Simulation summary

Nb2 cluster on H-terminated Si(111) (one H per top Si atom), lowest form found, including any reaction with the surface by HSE06+D3(BJ)//r2SCAN+rVV10 (remark: the same calculation in r2SCAN+rVV10 missed its lab check; it reacts with the surface, and a lower structure may well be missing) => per-atom dissociation energy of the supported cluster into isolated adatoms 0.89 eV, per-atom atomization energy of the supported cluster, to free atoms and the bare surface 4.39 eV
Ta_5 cluster on monolayer MoS₂, lowest form found, unreacted with the surface by r2SCAN+rVV10 (remark: this method missed its lab check; rests on an intact structure that is metastable against reacting with the surface) => per-atom dissociation energy of the supported cluster into isolated adatoms 2.42 eV, reaction energy for cluster(N) → cluster(N−1) + isolated adatom, all adsorbed 2.75 eV, per-atom energy with the bulk metal as zero 2.81 eV, per-atom atomization energy of the supported cluster, to free atoms and the bare surface 5.50 eV
a 6-atom Cu cluster on bare TiN(100), lowest form found, unreacted with the surface by RPBE (remark: the same calculation in r2SCAN+rVV10 missed its lab check) => per-atom dissociation energy of the supported cluster into isolated adatoms 0.85 eV, reaction energy for cluster(N) → cluster(N−1) + isolated adatom, all adsorbed 1.29 eV, per-atom energy with the bulk metal as zero 0.89 eV, per-atom atomization energy of the supported cluster, to free atoms and the bare surface 2.15 eV, fragmentation energy into adsorbed clusters of 4 and 2 atoms 1.79 eV, fragmentation energy into adsorbed clusters of 3 and 3 atoms 2.05 eV
a 3-atom Ti cluster on bare α-Al2O3(0001), lowest form found, unreacted with the surface by rev-vdW-DF2 (remark: the same calculation in r2SCAN+rVV10 missed its lab check) => per-atom dissociation energy of the supported cluster into isolated adatoms 0.71 eV, reaction energy for cluster(N) → cluster(N−1) + isolated adatom, all adsorbed 1.21 eV, per-atom energy with the bulk metal as zero 1.19 eV, per-atom atomization energy of the supported cluster, to free atoms and the bare surface 4.20 eV